With r2SCAN, we obtain for Ba substituting for Al in cubic Ga₃AlP₄ in P-43m, No. 215 (ordered alloy) (remark: this charge state isn't settled) a Bader charge of the Ba atom in charge state +2 of 1.37 e and a Bader charge of the Ba atom in charge state +1 of 1.28 e.
Calculations on Ba substituting for Y in rhombohedral YOF in R-3m, No. 166 with r2SCAN yield a Bader charge of the Ba atom in charge state +1 of 1.61 e and a Bader charge of the Ba atom in charge state -1 of 1.58 e.